With PBEsol, harmonic, we obtain for ThNCl (space group No. 129) (element: Th) a softest optical mode frequency at q = 0 in GGA-PBEsol (negative if unstable) of 96 1/cm, a highest Γ-point phonon frequency without LO-TO splitting (PBEsol) of 566 1/cm, a lowest phonon frequency at cell-doubling q-points (PBEsol, negative if imaginary) of 30 1/cm, a largest imaginary phonon frequency from PBEsol (shown as negative, 0 if none) of 0 1/cm, a PBEsol highest phonon frequency ω_max of 667 1/cm and an average phonon frequency (PBEsol) of 254 1/cm. With PBEsol, harmonic, we obtain for the potassium copper arsenide KCu₄As₂ (space group No. 166) (element: Cu) a softest optical mode frequency at q = 0 in GGA-PBEsol (negative if unstable) of 59 1/cm, a highest Γ-point phonon frequency without LO-TO splitting (PBEsol) of 232 1/cm, a lowest phonon frequency at cell-doubling q-points (PBEsol, negative if imaginary) of -33 1/cm, a largest imaginary phonon frequency from PBEsol (shown as negative, 0 if none) of -33 1/cm and a PBEsol highest phonon frequency ω_max of 243 1/cm.